- Al₂O₃/Ge(001), model's only Ge atom bonded to three Ge and two O in the Ge in a stack: PBEsol on HSE06 geometries (remark: atoms' shifts narrowly missed their lab check; one small model of the interface) initial-state Ge 2p binding-energy shift (relative to the mean line inside the Ge) 0.09 eV
- SiO2 on Ge(001), model's only Ge atom bonded to two Ge, one H and one O in the Ge in a stack: PBEsol on HSE06 geometries (remark: atoms' shifts narrowly missed their lab check; one small model of the interface) initial-state Ge 2p binding-energy shift (relative to the mean line inside the Ge) -0.04 eV